Within GGA-PBEsol, substitutional P on Al sites at the Σ3 (112)[1-10] STGB in CsCl-structured RuAl (solute coverage 1.15 atoms/nm²) (remark: not checked against measurements; the solute's site lies off the boundary plane) is found to have a ΔE_seg, most stable site, referenced to the like site in bulk RuAl (negative for binding) of 0.06 eV.